First-principles data

Formula	Space group	Functional	Volume per atom [Å³ per atom]
PtAl2In2Ga	P-4m2, No. 115	r2SCAN-L	20.6
ordered Ta0.75Nb0.25NiSi	Pm, No. 6	r²SCAN	13.3
LuTlPo2	R-3m, No. 166	PBEsol	34.2
Hf3Cu	P4/mmm, No. 123	PET-OMat-S (machine-learned potential)	19.5